Q: What does LAK on r²SCAN geometries give for a Zn atom (bonded to 4 O; 3.78 Å from the defect) at an O vacancy (charge +2; the missing O was bonded to 1 Ga and 3 Zn; nearest metals Zn at 2.1 Å, Zn at 2.6 Å, Zn at 2.7 Å, Ga at 2.9 Å and In at 3.5 Å) in InGaZnO4 with an amorphous structure (remark: such values missed their lab check; a learned potential made the glass)?
A: The ⁶⁷Zn quadrupole coupling constant (C_Q) is 31.1 MHz.